{"compound": "film of Nb(110) on ZrN(001) (rock salt structure)", "method": "r²SCAN+rVV10", "reversible work per unit area to separate the interface into two free surfaces [J/m^2]": 3.17, "W_adh (upper limit 2 × metal surface energy) [J/m^2]": 3.17, "equilibrium contact angle [°]": 74, "interfacial spacing d [Å]": 2.21}